## HfMnFe6Al4 [C2/m]
MACE-MPA-0 (machine-learned potential) results
θD from the mean sound velocity: 436.4 K

## AgInSTe [Cc]
PBEsol results
θD from the mean sound velocity: 181.2 K

## RbTlBa2Cl6 [R3]
HSE06 results
θD from the mean sound velocity: 128.4 K

## Ta4CuAg2 [Cmmm]
HSE06 results
θD from the mean sound velocity: 301.4 K

## Cr2Tl [I4/mmm]
r2SCAN results
θD from the mean sound velocity: 352.1 K

## TiRuAl2 [P-6m2]
LDA results
θD from the mean sound velocity: 525.0 K

## In4S4TeSe [Imm2]
PBEsol results
θD from the mean sound velocity: 166.4 K

## Zr3Pd4Sb4 [I-42m]
PBEsol results
θD from the mean sound velocity: 284.2 K

## Pd2GeSi [Pmc21]
PBEsol results
θD from the mean sound velocity: 363.5 K

## Rh3Sb [I4/mmm]
PBEsol results
θD from the mean sound velocity: 338.9 K

## ordered Ge0.5Si0.5O2 [C222_1]
PBEsol results
θD from the mean sound velocity: 406.6 K

## ordered AlP0.25As0.75 [Pm]
PET-OMAD-S (machine-learned potential) results
θD from the mean sound velocity: 386.8 K

## Cs2CaMgSb2 [P-4m2]
PBEsol results
θD from the mean sound velocity: 158.7 K

## NaLiSn2I6 [R3]
PBEsol results
θD from the mean sound velocity: 114.0 K

## HfTa3Pt8 [Immm]
MACE-MPA-0 (machine-learned potential) results
θD from the mean sound velocity: 257.9 K

## MgZn2S2Se [I-4m2]
PBEsol results
θD from the mean sound velocity: 312.5 K

## CsRbK2Cl4 [P2/m]
HSE06 results
θD from the mean sound velocity: 179.8 K

## LaBiGa2O6 [Imm2]
PBEsol results
θD from the mean sound velocity: 430.8 K

## KZnSH [R-3m]
PBEsol results
θD from the mean sound velocity: 341.5 K

## RuSi [Pnma]
r2SCAN results
θD from the mean sound velocity: 532.1 K

## SrGaSb [P3m1]
BEEF-vdW results
θD from the mean sound velocity: 190.6 K

## Zn2Sb2O7 [C2/m]
Hartree-Fock results
θD from the mean sound velocity: 367.3 K

## Ag2SiS3 [Cmc2_1]
MACE-MPA-0 (machine-learned potential) results
θD from the mean sound velocity: 211.2 K

## MgNiGa [I4mm]
PBEsol results
θD from the mean sound velocity: 381.4 K